Compound & Space group & Case & Theory & avg. NN distance r_NN [Å] & Slab thickness between the outermost nuclei [Å] & Closest atom–atom distance [Å] \\
\hline
Mn6Co5Pt & Immm, orthorhombic & (001) slab, film thickness 6.1 Å & r2SCAN meta-GGA & 2.491 & 4.203 & 2.458 \\